Simulation summary

r²SCAN+rVV10//rev-vdW-DF2 predicts that the reaction Ru(dmbd)(CO)3* → Ru(dmbd)(CO)2* + CO* on Ru(0001) precovered with 10.1 H per nm² (1.59 nm² cell, dmbd: 2,3-dimethylbutadiene) (remark: the same calculation in rev-vdW-DF2 missed its lab check on clean surfaces' barriers; the search may have missed a lower arrangement of the layer) has an activation energy (Ea) relative to the adsorbed reactant state of 0.10 eV, an apparent activation barrier, referenced to the gas-phase reactant of -3.54 eV and a difference in gas-referenced transition-state energy between the covered and clean surfaces (covered − clean) of 0.68 eV.
RPBE//rev-vdW-DF2 predicts that *CH3 → *CH2 + *H over Mo(111) has an activation energy (Ea) relative to the adsorbed reactant state of 0.77 eV.